First-principles data

r2SCAN gives Sc₄PtZnGa₂ (space group R3̄m) a states at the Fermi level of 0.42 per eV per atom. r2SCAN+rVV10 gives RbCeZnS₃ (space group Cmcm) a band centre from the valence band top (filled shells, Zn 3d) of -7.89 eV, an electrons per atom (filled shells, S 3p) of 4.9 and a band centre from the valence band top (filled shells, S 3p) of -3.35 eV.